Computed values

[r2SCAN+rVV10] Si0.5Ge0.5(100)-(2×1), with one H on each dimer atom, reaction Ge-H* + Hf(NEtMe)4 → Ge-Hf(NEtMe)3* + HNEtMe (Hf(NEtMe)4 = tetrakis(ethylmethylamido)hafnium), 1.22 nm² cell (remark: one random arrangement of the alloy): length of the new Hf-Ge bond in the product = 2.81 angstrom